Calculated properties

compound & symmetry & method & remark & shear modulus (VRH average) [GPa] & Young's modulus (Voigt–Reuss–Hill average) [GPa] & elastic stiffness constant C44 [GPa] & isotropic Poisson ratio (VRH) & longitudinal wave velocity of the polycrystalline aggregate [km/s] & transverse elastic wave velocity in the polycrystal [km/s] \\
\hline
ordered PbHf0.5Ti0.5O3 & P4mm & DFT-PBEsol & doubtful & 51.18 & 135.8 & 30.60 & 0.326 & 4.641 & 2.357 \\